Compound	Space group	Theory	Energy spacing of the two uppermost valence bands [eV]
Na2LiAlP2	Cmce	r2SCAN meta-GGA	0.00
NaBrO4·H2O	C2/c	r2SCAN meta-GGA	0.00